formula	system	method	remark	result
amorphous In-Ga-Zn-O (In:Ga:Zn = 3:1:2)	In atom (bonded to 5 O and 1 H; to 6 O without the defect; 2.08 Å from the defect) at an O vacancy holding one H (charge -1; as H on metal; the missing O was bonded to 3 In and 1 Zn; nearest metals In at 1.7 Å, In at 2.1 Å, In at 2.5 Å, In at 2.7 Å and Zn at 3.7 Å)	LAK on r2SCAN geometries	such values missed their lab check, which had only other elements; a learned potential made the glass; it may ionize in a larger cell; metals trap two of the electrons, and in HSE06 such forms are almost never as stable as charge +1	¹¹⁵In nuclear quadrupole coupling constant (C_Q) -174 MHz
amorphous In-Ga-Zn-O (In:Ga:Zn = 5:1:3)	In atom (bonded to 6 O; 2.58 Å from the defect) at an O vacancy holding two H (charge +2; as one H on metal and a hydroxyl; the missing O was bonded to 3 In and 1 Zn; nearest metals In at 2.0 Å, In at 2.5 Å, In at 2.6 Å, Zn at 2.6 Å and In at 3.6 Å)	DFT-r2SCAN	such values missed their lab check, which had only other elements; a learned potential made the glass	¹¹⁵In nuclear quadrupole coupling constant (C_Q) -135 MHz; quadrupolar asymmetry 0.88
amorphous In-Ga-Zn-O (In:Ga:Zn = 3:2:1)	In atom (bonded to 4 O and 1 H; to 5 O without the defect; 1.89 Å from the defect) at interstitial H (charge -1; as H on metal; nearest metals Zn at 1.8 Å, In at 1.9 Å, Ga at 2.9 Å, Zn at 3.1 Å and In at 3.1 Å)	HSE06 on r2SCAN geometries	such values missed their lab check, which had only other elements; a learned potential made the glass; usually not the lowest form at this charge	¹¹⁵In nuclear quadrupole coupling constant (C_Q) 264 MHz
amorphous In-Ga-Zn-O (In:Ga:Zn = 3:1:1)	In atom (bonded to 5 O; 2.92 Å from the defect) at interstitial H (charge -1; as H on metal; nearest metals In at 1.9 Å, In at 2.1 Å, In at 2.9 Å, In at 3.2 Å and In at 3.7 Å)	DFT-r2SCAN	such values missed their lab check, which had only other elements; a learned potential made the glass; usually not the lowest form at this charge; includes a lasting rearrangement of the glass	¹¹⁵In nuclear quadrupole coupling constant (C_Q) 158 MHz; quadrupolar asymmetry 0.83